Computed values

| compound | symmetry | system | functional | remark | result |
|---|---|---|---|---|---|
| Ba3O9SnTi2 | No. 35 | neutral Ba antisite on the Ti site (Ba(Ti)), 30-atom cell, from the pure elements | r²SCAN+D3(BJ)-ATM | - | defect formation enthalpy ΔHf 8.88 eV |
| CoPdNi4 | Cm | - | r²SCAN+rVV10 | - | mean density of states in a window of roughly ±0.4 eV centred on EF 1.030 states/eV per atom; spin polarization near the Fermi level -72.56 %; largest on-site spin moment 2.041 Bohr magnetons |
| Al2AsIn2Sb3 | No. 1 | neutral As self-interstitial (As(i)), 32-atom cell, from the pure elements | HSE06 | - | defect formation enthalpy ΔHf 1.91 eV |
| Hg3In2GaTe3I3 | P31m | - | HSE06+D3(BJ) | - | incompressibility 25 GPa |
| FH2K2Rb | No. 139 | (110) slab, 5.6 Å film | GGA-PBEsol | - | ionisation energy 3.55 eV |
| MgPtSn | No. 189 | (10-10) slab, 17.2 Å film | MS-PBEl | doubtful: it includes the strain energy of another functional's geometry | surface energy σ 1.23 J m-2 |
| Ta4NbW5 | P4/mmm | - | SG4 | - | mean density of states in a window of roughly ±0.2 eV centred on EF 0.707 states/eV per atom |
| Ba2CuF2O2 | No. 139 | neutral Cu monovacancy (V(Cu)), 35-atom cell | r²SCAN | - | mean outward displacement of first-shell atoms from the defect site 0.207 Å; maximum host-atom displacement 0.207 Å |